Simulation summary

Calculations on Nb2B3(010) (Cmcm) on cadmium sulfide (110) (F-43m) with r²SCAN+rVV10 yield a shortest distance across of 2.42 Å and an interface dipole of -0.596 eV.
Calculations on In0.4375Al0.5625As0.25P0.75/In0.0625Al0.5625Ga0.375As0.875P0.125 on GaAs(001) with HSE06 + SOC yield an electron barrier from the first layer into the second of 0.148 eV, a hole barrier from the first layer into the second of -0.278 eV, a calculated first layer's gap of 2.08 eV and a calculated second layer's gap of 1.95 eV.
Calculations on indium(001) (I4/mmm) on a HZO(001) (P-1) [baddeleyite (001)] substrate with r²SCAN+rVV10 with HSE06 band edges (remark: this method failed a lab check: a barrier's change between two metals on one substrate) yield an electron barrier of 1.20 eV and a hole barrier of 4.17 eV.
Calculations on platinum ditelluride (0001) (P-3m1) on a lanthanum niobate (22-1) (C2/c) substrate with r²SCAN+rVV10 with HSE06 band edges (remark: this method failed a lab check: a barrier's change between two metals on one substrate) yield an electron barrier of 1.99 eV and a hole barrier of 3.27 eV.
Calculations on a niobium disulfide contact to monolayer palladium diselenide with r²SCAN+rVV10 with HSE06 band edges (remark: this method failed a lab check: a barrier's change between two contacts, against spectra) yield an electron barrier of 1.78 eV and a hole barrier of 0.462 eV.
With r²SCAN+rVV10, we obtain for AlInP2(112) (P-4m2) [zincblende (110)] on calcium metaniobate (100) (Pbcn) a work of separation of 0.736 J/m², a shortest distance across of 1.81 Å and an interface dipole of 3.27 eV.
Calculations on LaMg(100) (Pm-3m) on magnesium silicon arsenide (101) (I-42d) with r²SCAN+rVV10 yield a shortest distance across of 2.63 Å and an interface dipole of -1.30 eV.
Calculations on gold(111) (Fm-3m) on a silicon nitride (0001) (P63/m) substrate, fit 2 with r²SCAN+rVV10 with HSE06 band edges (remark: this method failed a lab check: a barrier's change between two metals on one substrate) yield an electron barrier of 4.59 eV and a hole barrier of 1.20 eV. In experiments on Au on Si3N4 (amorphous), the Schottky barrier for holes is 1.9 eV (film).
With HSE06 + SOC, we obtain for AlAs0.8125P0.1875/AlP on GaAs(001) an electron barrier from the first layer into the second of -0.354 eV, a hole barrier from the first layer into the second of 0.281 eV, a calculated first layer's gap of 1.96 eV and a calculated second layer's gap of 1.89 eV.
Calculations on zinc selenide (110) (F-43m) on sodium chloride (110) (Fm-3m), fit 3 with r²SCAN+rVV10 yield a work of separation of 0.685 J/m², a shortest distance across of 2.47 Å and an interface dipole of 1.26 eV.
Calculations on R-3m RbLuS2(0001) on Cc Cu2SiSe3(010) with r²SCAN+rVV10 with HSE06 band edges yield a valence offset (film less substrate) of 0.554 eV and a conduction offset (film less substrate) of 2.37 eV.
With HSE06 with spin-orbit coupling where it matters, averaged at 300 K, over all directions, we obtain for BaZnO2 (P3121, trigonal) a mean hole mass in HSE06 of 4.13 mₑ.
With r²SCAN+rVV10, we obtain for molybdenum dioxide (10-1) (P21/c) on cobalt monosilicide (110) (P213) a work of separation of 1.59 J/m², a shortest distance across of 1.66 Å and a contact potential of -0.334 eV.
Calculations on F-43m InAs(110) on Ia-3 Gd2O3(110) with r²SCAN+rVV10 with HSE06 band edges (remark: 4f levels left out) yield a valence offset (film less substrate) of 2.28 eV and a conduction offset (film less substrate) of -2.82 eV.
Calculations on CuAu(101) deposited on hafnium silicate (100) with r²SCAN+rVV10 (remark: this method failed a lab check: a work of adhesion's change between two substrates) yield a work of separation of 0.710 J/m², a work of adhesion (at most twice the metal's surface energy) of 0.714 J/m² and a contact angle of 120 degrees.
Calculations on copper aluminum disulfide (110) (I-42d) on arsenic telluride (201) (C2/m) with r²SCAN+rVV10 yield a work of separation of 0.268 J/m², a shortest distance across of 2.70 Å and an interface dipole of 1.08 eV.
Calculations on P4/nmm ZrSiSe(001) on I4/mmm Ba2HfS4(001) with r²SCAN+rVV10 yield a shortest distance across of 3.59 Å and an interface dipole of 0.645 eV.
With r2SCAN meta-GGA, we obtain for the interface between Re3Sr and a-Al2O3 (remark: a learned potential made the glass; this method failed a lab check: effective work function on HfO₂) an effective work function of 3.23 eV.
With r²SCAN+rVV10, we obtain for Ti2AlN(0001) (P63/mmc) on yttrium oxide (110) (Ia-3) (remark: this method failed a lab check: work of separation) a work of separation of 1.86 J/m².
Calculations on P-6m2 NbN(10-10) on Ia-3 Lu2O3(110) with r²SCAN+rVV10 (remark: this method failed a lab check: work of separation) yield a work of separation of 1.42 J/m².
Calculations on iridium(001) deposited on zinc oxide (10−10) with r²SCAN+rVV10 with HSE06 band edges yield an electron barrier of 0.483 eV. As measured, Ir on ZnO has a Schottky barrier for electrons of 0.64 eV ((000-1) face, low-defect crystal, remote oxygen plasma, air-exposed, ideality factor 1.36, I-V).
Calculations on amorphous SiO2/HfO2 with an oxide layer of Ca with r2SCAN meta-GGA (remark: a learned potential made the glass) yield a threshold shift of -0.842 V, an added thickness of 2.06 Å and an energy per cation from its crystalline oxide of -0.651 eV.
Calculations on gallium(001) (Cmce) on pentatitanium trisilicide (0001) (P63/mcm) with r²SCAN+rVV10 yield a work of separation of 3.43 J/m², a shortest distance across of 2.46 Å and a contact potential of 1.32 eV.
Calculations on lanthanum(0001) (P63/mmc) on dimolybdenum boride (101) (I4/mcm) with r²SCAN+rVV10 yield a work of separation of 3.30 J/m², a shortest distance across of 2.56 Å and a contact potential of -0.655 eV.
With HSE06 with r²SCAN's spin-orbit shift, we obtain for 1L-zirconium triselenide/1L-hafnium nitride bromide a calculated lower sheet's gap of 2.97 eV and a calculated upper sheet's gap of 1.22 eV.
Calculations on BiCuOTe (P4/nmm, tetragonal) with r2SCAN meta-GGA yield a density of 8.84 g/cm³, an energy above competing phases of 24 meV/atom and a cohesive energy of 3.42 eV/atom.
With HSE06 + SOC, we obtain for the In0.0625Al0.1875Ga0.75N/InGaN (18.75% In) heterojunction grown on GaN(0001) (remark: this method failed a lab check: barrier for holes) a hole barrier from the first layer into the second of -0.331 eV.
With r²SCAN+rVV10 with HSE06 band edges, we obtain for I-42d AgInS2(101) on I-42d CuAlSe2(103) a valence offset (film less substrate) of -0.0603 eV and a conduction offset (film less substrate) of -0.916 eV.
Calculations on the GaAsSb (56.25% Sb)/Al0.6875Ga0.3125As0.4375Sb0.5625 heterojunction grown on GaAs0.4375Sb0.5625(001) with HSE06 + SOC yield an electron barrier from the first layer into the second of 0.534 eV, a hole barrier from the first layer into the second of 0.305 eV, a calculated first layer's gap of 0.675 eV and a calculated second layer's gap of 1.51 eV.
Calculations on lithium sulfide (110) (Fm-3m) on gallium phosphide (110) (F-43m) with r²SCAN+rVV10 yield a work of separation of 1.31 J/m², a shortest distance across of 2.43 Å and an interface dipole of -1.47 eV.
With r²SCAN+rVV10 with HSE06 band edges, we obtain for strontium zirconate (010) (Pnma)/titanium cobalt antimonide (100) (F-43m), fit 2 a valence offset (film less substrate) of -2.15 eV and a conduction offset (film less substrate) of 1.75 eV.
Calculations on I4/mmm Nd2O2Te(103) on P4mm BaTiO3(210) with r²SCAN+rVV10 with HSE06 band edges (remark: 4f levels left out) yield a valence offset (film less substrate) of 2.16 eV and a conduction offset (film less substrate) of 1.04 eV.